Formula & Space group & System & Method & Remark & Electron band mass [m_e] & expt. \\
\hline
HgBe$_3$Te$_4$ & P$\bar{4}$3m & - & HLE17 & - & 0.18 & - \\
FeTeCl7 & P1 & at 8 GPa & LDA & doubtful & 3.17 & - \\
SnS2 & R-3m & +1.5% biaxial strain in the (10-10) plane & r²SCAN+D3(BJ) & - & 0.53 & - \\
Pb3Hg3SeTe5 & Cm & - & GGA-PBEsol & doubtful & 0.23 & - \\
NiAs-type BaO & - & - & r²SCAN & - & 0.56 & BaO (phase not stated): electron mass = 0.86 m_e (500 to 700 K, polaron, Hall mobility) \\
Ge6SnSe8 & R-3 & +3.6% shear strain between [1-100] and [0001] & r²SCAN+rVV10 & - & 0.67 & - \\
tetragonal CsAuBr₂ & P4/nmm & - & r²SCAN & - & 0.24 & - \\
C$_{14}$H$_{12}$N$_2$O$_4$ & P$\bar{1}$ & under 1.5 GPa pressure & PBEsol+D3(BJ) & doubtful: the cell's symmetry or starting geometry may have kept it from a lower structure & 2.46 & - \\